Computed values

rev-vdW-DF2 gives the band of the scissor of SiH2 bonded to two Si (one mode per cell) at the reacting site before the step Si2H5* → SiH* + SiH4(g) (at two bonded surface atoms (Si-Si2H5 and Si-H)) on otherwise H-covered Si(110) (1.3 nm² cell) a harmonic wavenumber of 881 cm-1.